DFT results

1. TlOBr (#59): r2SCAN+D3(BJ) shear modulus (Hill average) 15.27 GPa, Young's modulus (Hill average) 39.37 GPa, Poisson's ratio (Hill average) 0.289
2. Zr5C4 (R-3m): MACE-MPA-0 (machine-learned potential) shear modulus (Hill average) 112.1 GPa, Young's modulus (Hill average) 281.9 GPa, elastic constant C11 410.1 GPa, elastic constant C12 118.5 GPa, elastic constant C13 99.59 GPa, elastic constant C33 308.5 GPa
3. NaSc₂BiO₆ (sodium scandium bismuth oxide) (#146): DFT (PBEsol) shear modulus (Hill average) 57.02 GPa, Young's modulus (Hill average) 148.1 GPa, elastic constant C11 215.8 GPa, elastic constant C12 103.4 GPa, elastic constant C13 73.45 GPa
4. YSc₃O₆ (yttrium scandium oxide) (#148): r2SCAN meta-GGA shear modulus (Hill average) 80.02 GPa, Young's modulus (Hill average) 202.8 GPa, elastic constant C11 316.5 GPa, elastic constant C12 121.2 GPa, elastic constant C13 69.17 GPa
5. Ga₄B₃N₇ (#146): MACE-MPA-0 (machine-learned potential) shear modulus (Hill average) 127.5 GPa, Young's modulus (Hill average) 319.7 GPa, elastic constant C11 408.2 GPa, elastic constant C12 130.1 GPa, elastic constant C13 95.04 GPa, elastic constant C33 492.9 GPa
6. Ir3Ge (Pm-3m): SevenNet-l3i5 (machine-learned potential) shear modulus (Hill average) 85.88 GPa, Young's modulus (Hill average) 236.6 GPa, elastic constant C11 402.6 GPa, elastic constant C12 280.7 GPa, elastic constant C44 108.1 GPa, Poisson's ratio (Hill average) 0.377
7. In₃PAs₂ (#119): DFT (PBEsol) shear modulus (Hill average) 28.12 GPa, Young's modulus (Hill average) 72.79 GPa, elastic constant C11 102.6 GPa, elastic constant C12 27.66 GPa, elastic constant C13 46.67 GPa, elastic constant C33 83.08 GPa
8. Ta-Ru-Ga compound Ta₃Ru₃Ga₂ (#160): PET-MAD-S 1.6 (machine-learned potential) shear modulus (Hill average) 69.69 GPa, Young's modulus (Hill average) 187.7 GPa, elastic constant C11 306.5 GPa, elastic constant C12 153.8 GPa, elastic constant C13 158.3 GPa, elastic constant C33 286.7 GPa
9. Hf-Co-Zn compound Hf₂Co₂Zn (#127): PET-OMat-S (machine-learned potential) shear modulus (Hill average) 35.43 GPa, Young's modulus (Hill average) 97.16 GPa, elastic constant C11 167.4 GPa, elastic constant C12 79.02 GPa, elastic constant C13 136.2 GPa, elastic constant C33 173.9 GPa
10. Ta-Co compound TaCo₃ (#139), using the TaIr₃ cell parameters: MACE-MPA-0 (machine-learned potential) shear modulus (Hill average) 44.93 GPa, Young's modulus (Hill average) 112.2 GPa, elastic constant C11 110.6 GPa, elastic constant C12 50.42 GPa, elastic constant C13 56.09 GPa, elastic constant C33 124.5 GPa
11. AgCuInTe₃ (silver copper indium telluride) (#8): MACE-MPA-0 (machine-learned potential) shear modulus (Hill average) 10.83 GPa, Young's modulus (Hill average) 29.74 GPa, Poisson's ratio (Hill average) 0.374, longitudinal speed of sound in a polycrystal 3.036 km/s, transverse speed of sound in a polycrystal 1.363 km/s, elastic Debye temperature 144.5 K
12. V-W-Re compound V₂WRe₂ (#166): PET-OMat-S (machine-learned potential) shear modulus (Hill average) 127.9 GPa, Young's modulus (Hill average) 332.7 GPa, elastic constant C11 440.4 GPa, elastic constant C12 190.3 GPa, elastic constant C13 197.3 GPa, elastic constant C33 445.8 GPa
13. C₄H₁₄F₂CoN₂O₆ (#14): r2SCAN meta-GGA shear modulus (Hill average) 11.15 GPa, Young's modulus (Hill average) 29.10 GPa, largest spin moment on one atom 2.693 μB, Poisson's ratio (Hill average) 0.305, longitudinal speed of sound in a polycrystal 4.487 km/s, transverse speed of sound in a polycrystal 2.378 km/s
14. BaTiTe3 (P3m1): DFT (PBEsol) shear modulus (Hill average) 15.76 GPa, Young's modulus (Hill average) 42.05 GPa, elastic constant C11 63.51 GPa, elastic constant C12 37.22 GPa, elastic constant C13 31.23 GPa
15. Cd₃Be₂S₄Te (#160): PET-OMat-S (machine-learned potential) shear modulus (Hill average) 19.26 GPa, Young's modulus (Hill average) 51.87 GPa, elastic constant C11 76.30 GPa, elastic constant C12 45.09 GPa, elastic constant C13 37.70 GPa, elastic constant C33 118.6 GPa
16. Sr4PdAg3 (R-3m): PET-OMat-S (machine-learned potential) shear modulus (Hill average) 13.94 GPa, Young's modulus (Hill average) 36.56 GPa, elastic constant C11 50.42 GPa, elastic constant C12 23.55 GPa, elastic constant C13 22.07 GPa, elastic constant C33 54.11 GPa